{"compound": "BaTa2O6", "space_group": "C2/m, monoclinic", "lab value": "BaTa2O6 (orthorhombic): band gap = 4.1 eV", "method": "HISS+SOC", "calculated energy band gap [eV]": 6.4}
{"compound": "Sc6GeSe2S3", "space_group": "C2/m, monoclinic", "system": "(010) surface, 11.2 Å film", "method": "hybrid DFT (HSE06)", "calculated energy band gap [eV]": 0.0}
{"compound": "KScTi2O6", "space_group": "C2/c", "system": "(001) surface, 11.7 Å film", "method": "HISS", "calculated energy band gap [eV]": 5.9}
{"compound": "Au8InSn2", "space_group": "C2/m, monoclinic", "method": "DFT (PBEsol)", "calculated energy band gap [eV]": 0.0}